| formula | system | functional | remark | log10(k_des/s⁻¹) at 200 °C | log10(k_des/s⁻¹) at 300 °C | log10(k_des/s⁻¹) at 400 °C |
|---|---|---|---|---|---|---|
| CH3CH2CH3 adsorbed on the N/Ti termination of TiN(100) | - | detailed balance with unit sticking on optB88-vdW//rev-vdW-DF2 | the same calculation in rev-vdW-DF2 missed its lab check on binding energies | 11.1 | 11.7 | 12.2 |
| Mo(321) slab with adsorbed atomic Cl | - | detailed balance with unit sticking on RPBE//rev-vdW-DF2 | the same calculation in rev-vdW-DF2 missed its lab check on binding energies | -30.8 | -22.9 | -17.4 |
| SiCl2I2 surface species on an MoSi2(112) slab (tetragonal, Si-terminated) | - | detailed balance with unit sticking on r²SCAN+rVV10//rev-vdW-DF2 | the same calculation in rev-vdW-DF2 missed its lab check on binding energies; an adsorbate has partly split | 8.9 | 10.1 | 10.9 |
| BH2OC(CH3)(CHC(CH3)(O)) on the (211) surface of iridium | - | detailed balance with unit sticking on rev-vdW-DF2 | this method missed its lab check on binding energies; a bond is so stretched that an adsorbate may be little more than its pieces; some starts fell apart, so it may be short-lived | -10.6 | -5.6 | -2.1 |
| CH3Cl adspecies on the Si termination of NiSi2(111) | - | detailed balance with unit sticking on rev-vdW-DF2 | this method missed its lab check on binding energies | 12.0 | 12.3 | 12.5 |
| AlCpCl2 adsorbed on Al/Sc-terminated Al3Sc(111) | - | detailed balance with unit sticking on r²SCAN+rVV10//rev-vdW-DF2 | the same calculation in rev-vdW-DF2 missed its lab check on binding energies; some starts fell apart, so it may be short-lived | -2.4 | 0.9 | 3.2 |
| SiCl4 adsorbed on Si-terminated MnP-type RhSi(011) (axes b < a < c) | - | detailed balance with unit sticking on optB88-vdW//rev-vdW-DF2 | the same calculation in rev-vdW-DF2 missed its lab check on binding energies | 10.4 | 11.2 | 11.7 |
| NO adspecies on the Al termination of Al3Ti(110) | - | detailed balance with unit sticking on optB88-vdW//rev-vdW-DF2 | the same calculation in rev-vdW-DF2 missed its lab check on binding energies | -16.3 | -10.5 | -6.4 |
| SiBr3Cl/C49-TiSi2(021) (Si-terminated, a < c < b) | - | detailed balance with unit sticking on optB88-vdW//rev-vdW-DF2 | the same calculation in rev-vdW-DF2 missed its lab check on binding energies | 11.7 | 12.6 | 13.1 |
| CH3CHO adsorbed on W(110) | - | detailed balance with unit sticking on r²SCAN+rVV10//rev-vdW-DF2 | the same calculation in rev-vdW-DF2 missed its lab check on binding energies | -9.2 | -4.5 | -1.2 |
| AlH2(iPr-amd) adsorbed on Al/Ni-terminated NiAl(110) | iPr-amd: N,N'-diisopropylacetamidinate | detailed balance with unit sticking on rev-vdW-DF2 | this method missed its lab check on binding energies | -5.4 | -1.3 | 1.6 |
| adsorbed AlHBr2 on the Al-terminated γ-TiAl(110) surface | - | detailed balance with unit sticking on RPBE//rev-vdW-DF2 | the same calculation in rev-vdW-DF2 missed its lab check on binding energies | 2.6 | 5.1 | 6.9 |
| RhH(CO)4 on Rh(111) | - | detailed balance with unit sticking on RPBE//rev-vdW-DF2 | the same calculation in rev-vdW-DF2 missed its lab check on binding energies; a bond is so stretched that an adsorbate may be little more than its pieces; some starts fell apart, so it may be short-lived | -2.7 | 1.0 | 3.5 |
| cyclo-C(CHCH3)CHCHCHCH/CoAl(110) (Al/Co termination) | - | detailed balance with unit sticking on optB88-vdW//rev-vdW-DF2 | the same calculation in rev-vdW-DF2 missed its lab check on binding energies | -4.7 | -0.7 | 2.1 |
| cyclo[CH2CH2CH2CHCH] adsorbed on Ni/Si-terminated NiSi(010) (axes b < a < c) | - | detailed balance with unit sticking on optB88-vdW//rev-vdW-DF2 | the same calculation in rev-vdW-DF2 missed its lab check on binding energies | -1.8 | 1.7 | 4.1 |
| NO on Cu(111) | - | detailed balance with unit sticking on optB88-vdW//rev-vdW-DF2 | the same calculation in rev-vdW-DF2 missed its lab check on binding energies | 4.0 | 6.1 | 7.6 |